Simulation summary

At the r2SCAN level, Ru on top of a-HfO$_2$ (remark: a learned potential made the glass; this method failed a lab check: effective work function on HfO₂) shows an effective gate work function φ$_m$,eff of 4.47 eV.
At the r2SCAN level, Pt$_3$Tl on top of a-SiO$_2$ (remark: a learned potential made the glass) shows an effective gate work function φ$_m$,eff of 4.26 eV, a work function of the separated electrode of 4.26 eV and a work of separation with slabs frozen at the interface geometry of 0.151 J/m^2.
According to r2SCAN, HfRu on amorphous HfSiO4 (remark: a learned potential made the glass; this method failed a lab check: effective work function on HfO₂) has an effective gate work function φ$_m$,eff of 4.29 eV.
At the r2SCAN level, Y on top of a-HfO$_2$ (remark: a learned potential made the glass; this method failed a lab check: effective work function on HfO₂) shows an effective gate work function φ$_m$,eff of 3.31 eV.